crystal & case & theory & remark & piezoelectric coefficient e33 [C m⁻²] & piezoelectric coefficient e31 [C m⁻²] & piezoelectric coefficient e32 [C m⁻²] & piezoelectric coefficient e15 [C m⁻²] & piezoelectric coefficient e24 [C m⁻²] \\
\hline
Fe-doped polar orthorhombic Hf0.5Zr0.5O2 (Pca2₁) with Fe on 18.8% of cation sites and charge-compensating vacancies on 4.69% of O sites & zero stress, single Hf13Zr13Fe6O61 SQS, single domain, axis 1 ∥ long axis, axis 3 ∥ P (fluorite reference) & DFT-HSE06 & not checked against measurements; an electronic state is unsure & -1.27 & -1.43 & -1.21 & -0.18 & 0.56 \\